Calculated properties

r2SCAN+rVV10 predicts that monoclinic Cs3TlW2S8 (space group Pc) has a bulk modulus B_0 of 17 GPa.